Computed values

Calculations on a Ru-on-Al substitution (Ru_Al) in corundum (aluminium oxide) (charge +2, spin 3/2, about C3 symmetry, nucleus: O with 4 Al at 1.85 to 2.00 Å, 3.48 Å from the atom with the most spin, mean of 3 alike) with r2SCAN on HSE06 geometries (remark: in a test radical the isotropic part was over 25% off the all-electron value) yield an isotropic ¹⁷O hyperfine constant A_iso of -0.86 MHz and an anisotropic ¹⁷O hyperfine coupling constant b (A∥ = a + 2b) of -0.66 MHz. Calculations on a Pt-on-Hf substitution (Pt_Hf) in hafnium zirconate (HfZrO₄) (Pc, no. 7) (polar orthorhombic phase, Hf and Zr in alternate (001) planes, charge -3, spin 1/2, about C1 symmetry, nucleus: O with 1 Hf at 1.99 Å, 1 Zr at 2.07 Å and 1 Pt at 2.26 Å, 2.26 Å from the atom with the most spin) with r2SCAN on HSE06 geometries (remark: this charge is never the stable one; in a test radical the isotropic part was over 25% off the all-electron value) yield an isotropic ¹⁷O hyperfine constant A_iso of -101 MHz and an anisotropic ¹⁷O hyperfine coupling constant b (A∥ = a + 2b) of -22.6 MHz. With DD-PBE0 on HSE06 geometries, we obtain for a Mn-on-Ti substitution (Mn_Ti) in tetragonal strontium titanium oxide (charge -1, spin 2, about C1 symmetry, nucleus: O with 1 Ti at 1.88 Å, 1 Mn at 1.98 Å and 4 Sr at 2.67 to 2.83 Å, 1.98 Å from the atom with the most spin) (remark: some of the distortion may be the host's own) an isotropic ¹⁷O hyperfine constant A_iso of -2.78 MHz, an anisotropic ¹⁷O hyperfine coupling constant b (A∥ = a + 2b) of 0.48 MHz, a ¹⁷O NQCC of -2.27 MHz and a Voronoi spin population of the atom of 0.023 electrons. Calculations on a Cr-on-Ge substitution (Cr_Ge) in rutile germanium oxide (P4₂/mnm, no. 136) (charge -1, spin 3/2, about D2h symmetry, nucleus: O with 3 Ge at 1.86 to 1.92 Å, 3.46 Å from the atom with the most spin, mean of 4 alike) with r2SCAN on HSE06 geometries (remark: in a test radical the isotropic part was over 25% off the all-electron value) yield an isotropic ¹⁷O hyperfine constant A_iso of -1.31 MHz and an anisotropic ¹⁷O hyperfine coupling constant b (A∥ = a + 2b) of -0.25 MHz. With PBEsol on HSE06 geometries, we obtain for a Hf–Mg defect pair (Hf_Zr–Mg_Zr) in monoclinic zirconium oxide (charge -1, spin 1/2, about C1 symmetry, nucleus: O with 1 Hf at 2.05 Å and 2 Zr at 2.08 to 2.21 Å, 2.68 Å from the atom with the most spin) (remark: this charge is never the stable one) an isotropic ¹⁷O hyperfine constant A_iso of -8.55 MHz, an anisotropic ¹⁷O hyperfine coupling constant b (A∥ = a + 2b) of -13.9 MHz and a Voronoi spin population of the atom of 0.089 electrons. Calculations on Si on Hf's site next to Ta on Hf's site in monoclinic HfO2 (P21/c) (charge 0, spin 1/2, about C1 symmetry, nucleus: O with 1 Si at 1.67 Å and 2 Hf at 2.11 to 2.17 Å, 1.67 Å from the atom with the most spin) with hybrid DFT (HSE06) yield an isotropic ¹⁷O hyperfine constant A_iso of -50.8 MHz, an anisotropic ¹⁷O hyperfine coupling constant b (A∥ = a + 2b) of -9.28 MHz, a ¹⁷O NQCC of -3.01 MHz, an EFG asymmetry parameter η of 0.61, a Voronoi spin population of the atom of 0.055 electrons and a PAW-sphere s spin population of the atom of 0.006 electrons. Calculations on Ga on Mg's site next to a vacancy of Mg in MgO (Fm-3m) (charge +1, spin 1, about C2v symmetry, nucleus: O with 6 Mg at 2.08 to 2.15 Å, 2.93 Å from the atom with the most spin, mean of 4 alike) with DD-PBE0 on HSE06 geometries yield an isotropic ¹⁷O hyperfine constant A_iso of -1.41 MHz, an anisotropic ¹⁷O hyperfine coupling constant b (A∥ = a + 2b) of -2.25 MHz, a ¹⁷O NQCC of -0.64 MHz and a Voronoi spin population of the atom of 0.023 electrons. With PBEsol on HSE06 geometries, we obtain for Al on La's site next to Zr on La's site in hexagonal La2O3 (P-3m1) (charge 0, spin 1/2, about Cs symmetry, nucleus: O with 1 Al at 1.78 Å, 1 Zr at 2.34 Å and 2 La at 2.51 Å, 2.34 Å from the atom with the most spin) (remark: this charge is never the stable one) an isotropic ¹⁷O hyperfine constant A_iso of -10.4 MHz, an anisotropic ¹⁷O hyperfine coupling constant b (A∥ = a + 2b) of -2.19 MHz, a ¹⁷O NQCC of -1.47 MHz and a Voronoi spin population of the atom of 0.049 electrons. Calculations on a Cu–S defect pair (Cu_Zn–S_O) in B4 zinc monoxide (charge +1, spin 1, about Cs symmetry, nucleus: O with 4 Zn at 1.95 to 1.98 Å, 5.34 Å from the atom with the most spin, mean of 2 alike) with PBEsol on HSE06 geometries (remark: another electronic state than HSE06's) yield an isotropic ¹⁷O hyperfine constant A_iso of -2.74 MHz, an anisotropic ¹⁷O hyperfine coupling constant b (A∥ = a + 2b) of -1.96 MHz, a ¹⁷O NQCC of -0.58 MHz and a Voronoi spin population of the atom of 0.025 electrons. Calculations on B on Si's site next to S on O's site in α-quartz SiO2 (P3221) (charge 0, spin 1/2, about C1 symmetry, nucleus: O with 2 Si at 1.61 Å, 3.02 Å from the atom with the most spin) with PBEsol on HSE06 geometries yield an isotropic ¹⁷O hyperfine constant A_iso of -7.47 MHz, an anisotropic ¹⁷O hyperfine coupling constant b (A∥ = a + 2b) of -2.95 MHz, a ¹⁷O NQCC of -5.05 MHz and a Voronoi spin population of the atom of 0.021 electrons. Calculations on a Fe-on-Y substitution (Fe_Y) in cubic yttrium(III) oxide (charge +2, spin 3/2, on the Y site with 6 O at a mean 2.28 Å, about S6 symmetry, nucleus: O with 1 Fe at 1.94 Å and 3 Y at 2.39 to 2.42 Å, 1.94 Å from the atom with the most spin, mean of 6 alike) with PBEsol on HSE06 geometries yield an isotropic ¹⁷O hyperfine constant A_iso of -2.27 MHz, an anisotropic ¹⁷O hyperfine coupling constant b (A∥ = a + 2b) of 4.62 MHz, a ¹⁷O NQCC of -5.65 MHz and a Voronoi spin population of the atom of 0.062 electrons. With hybrid DFT (HSE06), we obtain for a C–Ge defect pair (C_O–Ge_Ga) in monoclinic gallia (charge 0, spin 1/2, on the Ga site with 4 O at a mean 1.84 Å and the O site with 3 Ga at a mean 1.87 Å, about C1 symmetry, nucleus: O with 1 Ge at 1.79 Å and 2 Ga at 1.98 to 2.03 Å, 2.97 Å from the atom with the most spin) an isotropic ¹⁷O hyperfine constant A_iso of -8.06 MHz, an anisotropic ¹⁷O hyperfine coupling constant b (A∥ = a + 2b) of -3.30 MHz, a Voronoi spin population of the atom of 0.018 electrons, a PAW-sphere s spin population of the atom of 0.001 electrons and a p-projected spin magnetization within the atom's PAW sphere of 0.014 electrons. With r2SCAN on HSE06 geometries, we obtain for a Ru-on-Ti substitution (Ru_Ti) in rutile (titanium(IV) oxide) (charge +3, spin 1/2, about Cs symmetry, nucleus: O with 3 Ti at 1.88 to 1.99 Å, 5.45 Å from the atom with the most spin, mean of 4 alike) (remark: in a test radical the isotropic part was over 25% off the all-electron value) an isotropic ¹⁷O hyperfine constant A_iso of -1.82 MHz and an anisotropic ¹⁷O hyperfine coupling constant b (A∥ = a + 2b) of -0.21 MHz. Calculations on Ni on Si's site in Si2N2O (Cmc21) (charge 0, spin 2, about C1 symmetry, nucleus: O with 2 Si at 1.61 to 1.63 Å, 3.77 Å from the atom with the most spin) with hybrid DFT (HSE06) yield an isotropic ¹⁷O hyperfine constant A_iso of -2.85 MHz, an anisotropic ¹⁷O hyperfine coupling constant b (A∥ = a + 2b) of -1.05 MHz, a ¹⁷O NQCC of -5.26 MHz, an EFG asymmetry parameter η of 0.17, a Voronoi spin population of the atom of 0.021 electrons and a PAW-sphere s spin population of the atom of 0.002 electrons.